Calculated properties

crystal; symmetry; system; method; remark; result
CaPdPb; P-62m; neutral Ca-on-Pd antisite (next to 6 Ca and 3 Pb), 27-atom cell; DFT-PBE; -; density of electronic states g(E) within roughly 0.4 eV on either side of the Fermi level 0.480 states/eV per atom
TaPbS2; P63/mmc; neutral Ta-on-Pb antisite, 32-atom cell; DFT-PBE; -; density of electronic states g(E) within roughly 0.4 eV on either side of the Fermi level 0.444 states/eV per atom
Si₃C; P4̄m2, #115; Ga incorporated on the Si sublattice (next to 4 Si), under +1.2% of biaxial strain in the (001) plane, 1 in 24; GFN1-xTB (tight binding); -; density of electronic states g(E) within roughly 0.4 eV on either side of the Fermi level 0.227 states/eV per atom
ZrN; P63/mmc; -; LAK; -; density of electronic states g(E) within roughly 0.4 eV on either side of the Fermi level 0.287 states/eV per atom
Ti₃HfN₄; R3̄m, #166; W incorporated on the Hf sublattice, 1 in 4; DFT-r2SCAN; -; density of electronic states g(E) within roughly 0.4 eV on either side of the Fermi level 0.373 states/eV per atom
CsCl-type HgLi; -; Ag incorporated on the Hg sublattice, 1 in 16; SCAN; -; density of electronic states g(E) within roughly 0.4 eV on either side of the Fermi level 0.296 states/eV per atom
Ti₅Ge₃; P6₃/mcm, #193; neutral Ti-site vacancy (8-fold site), 32-atom cell; DFT-PBE; -; density of electronic states g(E) within roughly 0.4 eV on either side of the Fermi level 0.811 states/eV per atom
NbSiAs; P4/nmm, #129; Ta incorporated on the Nb sublattice, 1 in 8; AM05; -; density of electronic states g(E) within roughly 0.4 eV on either side of the Fermi level 0.246 states/eV per atom
Sn₄S₅TeSe₂; Cm, #8; As incorporated on the S sublattice (site 4 of 4), 1 in 10; DFT (LDA); -; density of electronic states g(E) within roughly 0.4 eV on either side of the Fermi level 0.220 states/eV per atom
SrCu2Sb2; P4/nmm; neutral Sb vacancy (4-fold site), 30-atom cell; DFT-r2SCAN; -; density of electronic states g(E) within roughly 0.4 eV on either side of the Fermi level 0.266 states/eV per atom
PdPtGeSi; Pmn2₁, #31; Bi incorporated on the Si sublattice, 12.5% Bi; DFT-PBE; -; density of electronic states g(E) within roughly 0.4 eV on either side of the Fermi level 0.303 states/eV per atom
IrPt3Si4; Pm; Ga substituting for Si (site 1 of 4), 25% Ga; DFT-r2SCAN; -; density of electronic states g(E) within roughly 0.4 eV on either side of the Fermi level 0.167 states/eV per atom
NbTaP₂; P6̄m2, #187; -; DFT-PBE; -; density of electronic states g(E) within roughly 0.4 eV on either side of the Fermi level 0.237 states/eV per atom
TaInS₂Se₂; P2₁/c, #14; -; rev-vdW-DF2; -; density of electronic states g(E) within roughly 0.4 eV on either side of the Fermi level 0.334 states/eV per atom
Hf₂SSe₂Te; P3m1, #156; neutral antisite Se on the Te sublattice, 24-atom cell; r2SCAN+D3(BJ); doubtful; density of electronic states g(E) within roughly 0.4 eV on either side of the Fermi level 0.090 states/eV per atom
gamma-cobalt(II) orthosilicate; -; neutral antisite Si on the Co sublattice, 28-atom cell; DFT-PBE; doubtful; density of electronic states g(E) within roughly 0.4 eV on either side of the Fermi level 0.412 states/eV per atom
Ga₂NP; P3m1, #156; -; revTPSS; -; density of electronic states g(E) within roughly 0.4 eV on either side of the Fermi level 0.069 states/eV per atom
MnP-type nickel monosilicide; Pnma, #62; Ag incorporated on the Ni sublattice, 1 in 16; DFT-PBE; -; density of electronic states g(E) within roughly 0.4 eV on either side of the Fermi level 0.309 states/eV per atom
Al₃Cu₂PtIr₂; Cmm2, #35; Fe incorporated on the Pt sublattice, 1 in 4; DFT-PBE; -; "density of electronic states g(E) within roughly 0.4 eV on either side of the Fermi level 0.422 states/eV per atom; degree of spin polarisation around E_F -7.56 %; total spin moment per cell 2.948 μB; largest local magnetic moment (spin contribution) 2.734 μB"
AlCuRuCo; I4̄m2, #119; -; DFT-r2SCAN; -; "density of electronic states g(E) within roughly 0.4 eV on either side of the Fermi level 0.592 states/eV per atom; degree of spin polarisation around E_F -24.11 %; largest local magnetic moment (spin contribution) 1.818 μB"
PbSiGe₂; P4̄m2, #115; neutral Ge-site vacancy, 32-atom cell; DFT-PBE; -; density of electronic states g(E) within roughly 0.4 eV on either side of the Fermi level 0.292 states/eV per atom
TaW2MoN4; P-3m1; -; DFT-PBEsol; -; density of electronic states g(E) within roughly 0.4 eV on either side of the Fermi level 0.413 states/eV per atom
α-Zr; P63/mmc; (10-10) surface, 11.0 Å film; DFT-PBEsol; -; density of electronic states g(E) within roughly 0.4 eV on either side of the Fermi level 1.388 states/eV per atom
titanium monosilicide (TiSi); Cmmm, #65; neutral antisite Si on the Ti sublattice, 32-atom cell; DFT-r2SCAN; -; density of electronic states g(E) within roughly 0.4 eV on either side of the Fermi level 0.546 states/eV per atom
AlB2-type yttrium diboride; P6/mmm, #191; C incorporated on the B sublattice, 12.5% C; PW91; -; density of electronic states g(E) within roughly 0.4 eV on either side of the Fermi level 0.285 states/eV per atom
TaNbAl6; C2/m; neutral Nb-on-Al antisite (next to 8 Al, 1 Nb and 3 Ta), 24-atom cell; DFT-PBE; -; density of electronic states g(E) within roughly 0.4 eV on either side of the Fermi level 0.328 states/eV per atom
ZrSnTe4; P3m1; neutral O interstitial, 24-atom cell; DFT-PBE; -; density of electronic states g(E) within roughly 0.4 eV on either side of the Fermi level 0.412 states/eV per atom
PbK₂SiTe₄; C2/m, #12; Al incorporated on the Si sublattice, 16.7% Al; DFT (LDA); -; density of electronic states g(E) within roughly 0.4 eV on either side of the Fermi level 0.490 states/eV per atom
BiCdCaF; P4/nmm, #129; Te incorporated on the Bi sublattice, 1 in 8; DFT-r2SCAN; -; density of electronic states g(E) within roughly 0.4 eV on either side of the Fermi level 0.108 states/eV per atom
SnSi₅C₄Ge₂; P3m1, #156; -; PBE+D3(BJ); -; density of electronic states g(E) within roughly 0.4 eV on either side of the Fermi level 0.158 states/eV per atom
Zr₄C₃N; R3̄m, #166; O incorporated on the N sublattice, 1 in 4; DFT-PBE; -; density of electronic states g(E) within roughly 0.4 eV on either side of the Fermi level 0.196 states/eV per atom
PdCrO2; R-3m; neutral C interstitial, 28-atom cell; SCAN; not the ground state; "density of electronic states g(E) within roughly 0.4 eV on either side of the Fermi level 0.166 states/eV per atom; degree of spin polarisation around E_F 0.09 %; total spin moment per cell 19.94 μB; largest local magnetic moment (spin contribution) 2.831 μB"